PbCd4S3Se2 [C2/m]
functional: N12
calculated E_g: 0.45 eV

PtNiCo2La2 [Pmma], Pmma order with 100% unlike pairs
functional: r²SCAN
calculated E_g: 0.00 eV

HfSe3 [P21/m]
functional: r²SCAN+D3(BJ)
median optical transition energy E_med: 4.476 eV

GaCr7 [I4/mmm]
functional: rMS-RPBEl
magnetization M: 0.00 Bohr magnetons per atom